DFT results

At the LC-ωPBE-D3(BJ)/SMD//B3LYP-D4 level, the aqueous cleavage of the Si-O bond of Si(OH)2-O in the ring Si(OH)2O(Si(OH)2O)3 (a cluster model of SiO2) by acid hydrolysis with H3O⁺ (1 M etchant, 3 more waters treated explicitly, associative channel) (remark: this method missed its lab check; in ωB97M-V/SMD it lies below a neighboring minimum, so is no barrier from that side; probably too high, as the hydronium must stay beside the bond) shows a Gibbs energy of the first transition state relative to the separated reactants (Si-O forms, 25 °C) of 69.6 kJ/mol and a Gibbs energy of the second transition state relative to the separated reactants (H transfer, 25 °C) of 79.0 kJ/mol.
At the LC-ωPBE-D3(BJ)/SMD//B3LYP-D4 level, the aqueous cleavage of the Si-H bond of Si(GeH3)F2-H (a cluster model of SiGe) by F⁻ (3 further explicit waters, etchant at 1 mol/L, associative path) (remark: this method missed its lab check; no saddle was found, so a constrained structure stands in for it; in ωB97M-V/SMD it lies below a neighboring minimum, so is no barrier from that side) shows a Gibbs energy of the first transition state relative to the separated reactants (Si-F forms, 25 °C) of 34.3 kJ/mol.